| Compound | Space group | System | Theory | Remark | Result |
|---|---|---|---|---|---|
| AlN | - | Y atom occupying an Al lattice site complexed with a B atom occupying an Al lattice site, charge -1, Cs symmetry, local vibrational mode: the 2nd highest of 3, mostly of atoms other than the defect's B, in a phonon gap | r2SCAN | its lab check passed, but had no case like this | isotope shift of the harmonic wavenumber (¹⁵N in place of ¹⁴N at an N 1.60 Å from the defect's B) -7.2 cm-1 |
| freestanding (101)-oriented tetragonal HfO2 (P42/nmc) thin film with a thickness of 5 cation layers | - | planes indexed using lattice constants 3.6, 3.6, 5.2 Å, after adsorption of 1 H2O on each face of the 45 Å² cell | r²SCAN on r²SCAN+rVV10 geometries | the same calculation in r2SCAN+rVV10 missed its lab check; the bare film is only metastable | energy change from the bare film (per H2O taken up, negative if favorable) -1.775 eV |
| thermal atomic layer deposition of ruthenium on Ru(10-11) from sequential pulses of ruthenocene, O3 and H2 | - | doses: 10 Pa for 2 s then 100 Pa for 10 s then 100 Pa for 10 s, with 5 s purges | a mean-field microkinetic model on r²SCAN+rVV10//rev-vdW-DF2 (worse than guessing on published processes) | this model missed its lab check; the model has no sink for the precursor's carbon, so any that stays limits growth; no growth of Ru; that may be false, as this functional puts deposition too far uphill | net Ru growth per cycle (100 °C) 0.00 atoms/nm² |
| amorphous 5:1:6 indium-gallium-zinc oxide | - | O atom (bonded to 2 In and 2 Zn at 1.95 to 2.16 Å), pristine, quenched model 5 | r2SCAN | such values missed their lab check; a learned potential made the glass | quadrupole coupling C_Q of ¹⁷O 0.76 MHz; field-gradient asymmetry η 0.75 |
| C_Si defect near the polar-face SiO2/4H-SiC interface | - | 1.3 Å from the C-face 4H-SiC (000-1) interface (interface 2) into the amorphous SiO2, bonded to 4 O | HISS | one site in one model; involves a charge that breaks a bond of the interface's own; the same calculation in HSE06 missed its lab check | effective correlation energy U (charge 0) 2.83 eV |
| NbP | I4_1md | suspended (112)-oriented film, 0.66 nm in thickness,, 6 atomic planes, asymmetric terminations, Nb-terminated upper surface with an ordered array of 3.4 H adatoms per nm², 300 K, current parallel to [11-1] | PBEsol on rescaled r²SCAN geometries | not checked against measurements | ballistic conductance per width (Fermi level shifted by -0.2 eV) 1.99 G₀/nm; ballistic conductance per width (Fermi level shifted by -0.1 eV) 2.28 G₀/nm; ballistic conductance per width (Fermi level shifted by +0.1 eV) 2.74 G₀/nm; ballistic conductance per width (Fermi level shifted by +0.2 eV) 2.32 G₀/nm |
| oxidative attack by peroxyacetic acid on the Si–H bond of SiH(OH)2-H in aqueous medium | - | 3 additional explicit water molecules, 1 M etchant, stepwise oxidation | DLPNO-CCSD(T)/CBS//B3LYP-D4 plus ωB97M-V/SMD solvation | this method missed its lab check | Gibbs energy barrier at 25 °C (largest rise from the reactants or any minimum reached first) 96.8 kJ/mol; log10 of the Eyring rate per bond in s⁻¹ (25 °C, 1 mol/L of etchant) -4.2 |
| amorphous Ga-Zn oxide (Ga:Zn = 2:1) | - | Ga atom (with a share of the trapped electrons; neighbours O at 1.89, 1.90 and 2.06 Å; nearest metal Ga at 2.43 Å; 1.8 Å from the defect) at an O vacancy (charge 0; the missing O was bonded to 3 Ga; nearest metals Ga at 1.3 Å, Ga at 1.8 Å, Ga at 2.9 Å, Zn at 3.4 Å and Ga at 3.5 Å) | LAK on r²SCAN geometries | such values missed their lab check; a learned potential made the glass; includes a lasting rearrangement of the glass | quadrupole coupling C_Q of ⁷¹Ga 31.7 MHz; field-gradient asymmetry η 0.87 |
| the reactant complex of the gas-phase abstraction RuH2(PF3)4 + CH3 → RuH(PF3)4 + CH4 | - | doublet | r²SCAN-D4//ωB97X-D3(BJ) | not checked against measurements | enthalpy at 298 K relative to the separated reactants -3.3 kJ/mol |
| Pd in place of one Ni atom in the top plane of the ferromagnetic Ni(111) surface | - | - | BEEF-vdW on rescaled rev-vdW-DF2 geometries | the same calculation in rev-vdW-DF2 missed its lab check on pure metals | substitution energy (Pd taken from solid Pd, Ni returned to ferromagnetic solid Ni) -0.23 eV; segregation energy (from the like site 4.0 Å deep, negative if this site is favored) -0.51 eV |
| CH3CH2CH(a) → CH3CH2C(a) + H(a) on the Rh(100) facet | - | - | harmonic transition-state theory on optB88-vdW//rev-vdW-DF2 | the same calculation in rev-vdW-DF2 missed its lab check on barriers | log10 of the forward rate constant in s⁻¹ (200 °C) 12.5; log10 of the forward rate constant in s⁻¹ (300 °C) 12.6; log10 of the forward rate constant in s⁻¹ (400 °C) 12.6; log10 of the backward rate constant in s⁻¹ (300 °C, per site at unit coverages) 5.2 |
| the aqueous cleavage of the Sn-O bond of Sn(CH3)(OH)2-OSn(OH)2CH3 (a cluster model of a tin-oxo resist) by HF with H3O⁺ | - | 3 further explicit waters, etchant at 1 mol/L, its parts already together, a path on which the metal first binds the new group | ωB97M-V/C-PCM//B3LYP-D4 | this method missed its lab check; the change with temperature is unreliable; the metal has fewer neighbors than in many solids, so may react far more easily than its film; the metal may hold too few waters; ωB97M-V's barriers on metals are below measured ones; forms with a further bridge, which can be much lower, were left out | log10 of the Eyring rate per bond in s⁻¹ (80 °C, 1 mol/L of preassociated etchant) 7.5 |
| monoclinic ZrO2 | - | Ti atom occupying a Zr lattice site complexed with a Hf atom occupying a Zr lattice site, charge -1, spin 1/2, about C1 symmetry, nucleus: Ti with 7 O at 2.03 to 2.34 Å, part of the defect and with the most spin | r²SCAN on HSE06 geometries | - | net spin on the atom (in its Voronoi cell) 0.870 electrons |
| amorphous In-Ga-Zn oxide (In:Ga:Zn = 1:1:2) | - | Ga atom (bonded to 4 O; 3.59 Å from the defect) at interstitial H (charge -1; as H on metal; nearest metals Ga at 1.6 Å, In at 2.2 Å, Zn at 2.6 Å, Zn at 2.7 Å and Ga at 3.6 Å) | r2SCAN | such values missed their lab check; a learned potential made the glass; usually not the lowest form at this charge; includes a lasting rearrangement of the glass | quadrupole coupling C_Q of ⁷¹Ga -10.6 MHz; field-gradient asymmetry η 0.49 |
| amorphous Ta2O5 with 4.7 OH groups/nm² | - | C atom (in C9H24N3Zr; bonded to 3 H and C; one of 3 alike) of the adsorbed product of the step O-H* + Zr(NEtMe)4 → O-Zr(NEtMe)3* + HNEtMe, areal coverage of 0.79 per square nanometer | HSE06 ΔSCF on r²SCAN+rVV10 geometries | its lab check passed, but had no case like this; one small patch, and a learned potential made the glass; the surface is metastable, as it has a lower form; the product may have lower forms | core-level C 1s binding energy (from the vacuum level of the adsorbate-free surface, calibrated to one measured line) 289.41 eV |
| a Ga dangling bond (backed by three N) near the interface of SiO2 on the polar faces of GaN | - | 0.7 Å into the GaN from interface 1, the Ga face, (0001), of GaN against SiO2, total charge 0, reaction: Ga• + H2S → Ga-SH + H | r2SCAN | one path at one site in one model; the released atom ends up bonded, not free; not checked against measurements | reaction energy (final less initial state) 0.68 eV |